First-principles data

calcium gadolinium oxide (CaGd2O4) (Fd-3m); r2SCAN; average atomic basin volume of calcium from Bader analysis: 14.7 Å³; average atomic basin volume of gadolinium from Bader analysis: 14.7 Å³; average atomic basin volume of oxygen from Bader analysis: 17.8 Å³
Cu2Au13 intermetallic (P-1); r2SCAN; N(E_F): 0.26 per eV per atom
strontium platinum zinc silicide (Sr2Pt4ZnSi3) (P-4m2); r2SCAN; 450 nm reflectance: 53 %; 550 nm reflectance: 53 %; 633 nm reflectance: 58 %; 650 nm reflectance: 59 %
sodium thallium manganese chloride (NaTl3Mn2Cl8) (P-3m1); r2SCAN+U+rVV10; distance to the convex hull: 84 meV/atom; D_calc: 4.30 g cm⁻³; formation enthalpy with spin-orbit coupling: -1.396 eV atom⁻¹
Ta3Co5 intermetallic (Cmcm); r2SCAN; orbital-resolved DOS at E_F for Ta 5d (eV⁻¹ per Ta atom): 0.47; orbital-resolved DOS at E_F for Co 3d (eV⁻¹ per Co atom): 0.39
CaYO4B (Pnma); r2SCAN; first-order pressure coefficient of the electronic gap: 41.6 meV/GPa; calculated band-gap deformation potential dE_g/d ln V: -4.18 eV; calculated hydrostatic deformation potential of the lowest direct gap (dE/d ln V): -4.18 eV; K: 100 GPa
magnesium aluminum oxide (Mg5Al7O16) (P2/m); r2SCAN; shear modulus of elasticity: 88.1 GPa; Young's modulus: 229 GPa; Poisson ratio: 0.30; D_calc: 3.49 g cm⁻³; K: 188 GPa; universal anisotropy factor A_U: 0.73
potassium sodium iron chloride (K2NaFeCl6) (Fm-3m); HSE06; magnitude of the largest Fe magnetic moment within atomic spheres: 4.12 μB
Cd2K2SeS2 (C2/m); r2SCAN+rVV10; formation enthalpy: -1.0 eV atom⁻¹
Ca2BN (C2/m); r2SCAN+rVV10; ε′(633 nm): -1.3; optical dielectric constant (imaginary part, 633 nm): 6.8
KCdBO3 (P63/mmc); r2SCAN; effective mass of conduction electrons within the a–b plane: 0.50 m0; m_e* along c: 0.44 m0
strontium copper silicide (Sr3Cu2Si2) (C2/m); r2SCAN; Im ε_inter at ħω = 0.5 eV: 25; Im ε_inter at ħω = 0.75 eV: 24; Im ε_inter at ħω = 1 eV: 17; Im ε_inter at ħω = 1.25 eV: 15; Im ε_inter at ħω = 1.5 eV: 12; Im ε_inter at ħω = 2 eV: 16
zinc beryllium selenide (ZnBeSe2) (Pmn2_1); r2SCAN; ΔE(VB1–VB2): 0.18 eV
Nb2SiS10 (P2_12_12); r2SCAN+rVV10; mean atomic volume: 25 Å3/atom
palladium zinc antimonide (Pd12ZnSb3) (P4/mmm); r2SCAN; electronic density of states N(E_F) with SO coupling: 0.29 per eV per atom
PdCu2Zn5 intermetallic (I4/mmm); r2SCAN; calculated E_g: 0.0 eV